First-principles data

According to r2SCAN+rVV10 with HSE06 band edges, orthorhombic CdP2(010) on top of cubic InSb(110) has a valence band offset (CdP2 relative to InSb) of -0.117 eV and a conduction band offset (CdP2 relative to InSb) of 1.91 eV.
According to r2SCAN+rVV10 with HSE06 band edges, Immm Na2PtO2(001) on P-3m1 SnS2(0001) has a valence band offset (Na2PtO2 relative to SnS2) of 1.26 eV and a conduction band offset (Na2PtO2 relative to SnS2) of 2.17 eV.